matlockite-type BaFCl (P4/nmm) / AM05 (remark: without LO-TO splitting) / highest-frequency Γ mode without LO–TO splitting: 286 1/cm
VNb2CN2 (I4mm) / MACE-MPA-0 (machine-learned potential) (remark: without LO-TO splitting) / highest-frequency Γ mode without LO–TO splitting: 551 1/cm
cubic Mg2Sb (Fm-3m) / SevenNet-0 (machine-learned potential) (remark: without LO-TO splitting) / highest-frequency Γ mode without LO–TO splitting: 198 1/cm
Sn4ZnS5 (I4/mmm) / PET-OMAD-S (machine-learned potential) (remark: without LO-TO splitting) / highest-frequency Γ mode without LO–TO splitting: 309 1/cm